Computed values

compound  space group  system  theory  remark  result
FeB-type SiTi  Pnma, no. 62  (001) slab, 5.0 Å film  PBEsol  -  DOS within ~0.2 eV of E_F 1.226 states/eV per atom
TiNiSi4  R-3m  (11-20) surface, 5.5 Å film  PBE  -  DOS within ~0.2 eV of E_F 0.586 states/eV per atom
LiC6  P6/mmm  (10-10) surface, 14.9 Å film  r²SCAN  -  DOS within ~0.2 eV of E_F 0.235 states/eV per atom
ordered Hf0.2Zr0.4Ti0.4N  I4/mmm, no. 139  (110) slab, 8.9 Å film  PBE  -  DOS within ~0.2 eV of E_F 0.473 states/eV per atom
α-Ti  P63/mmc, no. 194  (0001) slab, 7.0 Å film  r²SCAN  -  DOS within ~0.2 eV of E_F 2.096 states/eV per atom
B2 AlRu  -  -  PBE  -  DOS within ~0.2 eV of E_F 0.769 states/eV per atom; mean Fermi velocity ⟨v_F⟩ 5.702 10⁵ m/s
hexagonal Laves phase Al2Zr  -  (10-10) slab, 9.2 Å film  PBE  -  DOS within ~0.2 eV of E_F 0.610 states/eV per atom
Au  Im-3m, no. 229  (111) slab, 4.8 Å film  PBE+D3(BJ)  doubtful  DOS within ~0.2 eV of E_F 0.218 states/eV per atom
Al3Ni  Pm-3m, no. 221  (111) slab, 6.7 Å film  PBE  -  DOS within ~0.2 eV of E_F 0.479 states/eV per atom
CrHTi  Amm2, no. 38  (110) slab, 6.2 Å film  PBEsol  doubtful  DOS within ~0.2 eV of E_F 0.910 states/eV per atom
CoPt2NiSi2  R3m  (11-20) surface, 3.8 Å film  PBEsol  -  DOS within ~0.2 eV of E_F 0.785 states/eV per atom
rock-salt HfN  Fm-3m  (001) surface, 13.5 Å film  BLYP  -  DOS within ~0.2 eV of E_F 0.275 states/eV per atom
NiRu  P4/mmm, no. 123  (110) slab, 9.0 Å film  vdW-DF-cx  -  DOS within ~0.2 eV of E_F 1.551 states/eV per atom
Au3Bi  Pmmn, no. 59  (100) slab, 11.6 Å film  PBE  doubtful  DOS within ~0.2 eV of E_F 0.371 states/eV per atom
fluorite-type CoSi2  Fm-3m  (111) surface, 12.4 Å film  PBE  -  DOS within ~0.2 eV of E_F 0.528 states/eV per atom
Ag  -  (111) surface slab, about 10 Å thick, with Al for the outermost Ag  r²SCAN  -  DOS within ~0.2 eV of E_F 0.356 states/eV per atom
AgAu5  -  (110) surface slab, about 8 Å thick ({210} on the underlying cubic axes), with Pt for the outermost Au  LDA  doubtful  DOS within ~0.2 eV of E_F 0.398 states/eV per atom
MoP  P63/mmc  (10-10) surface, 5.5 Å film  PW91  -  DOS within ~0.2 eV of E_F 0.747 states/eV per atom
PtSi2Zr  Pmc21, no. 26  (010) slab, 13.9 Å film  r²SCAN  -  DOS within ~0.2 eV of E_F 0.604 states/eV per atom
rock-salt AsIn  -  (001) slab, 8.5 Å film  rSCAN  -  DOS within ~0.2 eV of E_F 0.559 states/eV per atom
TiS2  P-3m1  -  optB88-vdW  doubtful  DOS within ~0.2 eV of E_F 0.126 states/eV per atom
Hf2I3P3  Pm, no. 6  isolated sheet, 1 layer  PBE+D3(BJ)  doubtful: differences from other cells or methods may come from unequal k-meshes, smearings or other settings  DOS within ~0.2 eV of E_F 0.229 states/eV per atom
CoCu3  R-3m, no. 166  (11-20) slab, 5.0 Å film  PBEsol  -  DOS within ~0.2 eV of E_F 0.721 states/eV per atom; spin polarisation near the Fermi level -41.92 %; max. atomic spin moment m_s 1.789 μB
CuNd2O4  I4/mmm, no. 139  (100) slab, 5.8 Å film  PBEsol  -  DOS within ~0.2 eV of E_F 1.283 states/eV per atom; spin polarisation near the Fermi level 92.75 %; max. atomic spin moment m_s 2.760 μB
AgIrRu2  Pmmm, no. 47  (110) slab, 6.7 Å film  PBE  -  DOS within ~0.2 eV of E_F 1.453 states/eV per atom
Fe4Mn3  R-3m, no. 166  -  optB86b-vdW  -  DOS within ~0.2 eV of E_F 1.157 states/eV per atom; spin polarisation near the Fermi level 40.83 %; max. atomic spin moment m_s 1.955 μB
ordered TaAs0.5P0.5  -  (11-20) surface slab, about 10 Å thick, with Si for the outermost As  vdW-DF-cx  -  DOS within ~0.2 eV of E_F 0.506 states/eV per atom
AsGe  I4mm, no. 107  (100) slab, 16.8 Å film  WC  doubtful  DOS within ~0.2 eV of E_F 0.383 states/eV per atom
AsFeNa  -  (100) surface slab, about 14 Å thick (on the ordered crystal's own axes)  PBEsol  doubtful  DOS within ~0.2 eV of E_F 0.822 states/eV per atom
Pd3PtTe4  -  (10-10) film, about 7 Å thick  PBEsol  -  DOS within ~0.2 eV of E_F 0.488 states/eV per atom
Se4SnZr  P2/m, no. 10  isolated sheet, 2 layers  PW91  -  DOS within ~0.2 eV of E_F 0.233 states/eV per atom
PRu2  Fm-3m, no. 225  (111) slab, 12.7 Å film  vdW-DF  -  DOS within ~0.2 eV of E_F 1.300 states/eV per atom